When LiZrRuAs (space group F4̄3m) is calculated with DD-r²SCANH, the calculated Eg^dir is 1.816 eV.
We ran DFT (LDA) on Zr₄PdAg₃ (space group P4/mmm) and found that its electronic density of states near the Fermi level (within about 0.2 eV) is 1.017 states/eV per atom.
When Zn₅Sn₃Se₈ (space group R3̄m) is calculated with DFT-PBEsol, the atomic volume is 21.1 A^3/atom.
We ran PBEsol+DMFT on ZrRuFeSi (space group F4̄3m) and found that its highest long-lived on-site d-electron moment in the paramagnetic (PM) phase is 0.000 Bohr magnetons and its largest instantaneous d-shell magnetic moment is 1.644 Bohr magnetons.
When BaYAgTe₃ (space group Cmcm) is calculated with DFT-PBEsol (remark: without LO-TO splitting), the highest optical phonon frequency at Γ is 164 cm⁻¹.
We ran DFT (r2SCAN) on Pb₄Zn₂Se₅Te (space group P3̄m1) and found that its ρ is 7.747 g/cm3, its mean distance to the closest neighbouring atom is 2.948 Å, its unit-cell parameter a is 4.192 Å, its cell parameter along the c axis is 20.87 Å and its ⟨d⟩ from the Zn site to its 6 NNs is 2.844 Å.
We ran DFT (r2SCAN) on TiWCrC₃ (space group P3m1) (on the lattice of TiWTaC3) and found that its lowest Γ-point phonon frequency excluding acoustic modes (imaginary reported as negative) is 37.10 cm⁻¹.
When Hf₂Nb₂N₃ (space group I4/mmm) is calculated with DFT-PBEsol, the bulk modulus B is 264 GPa.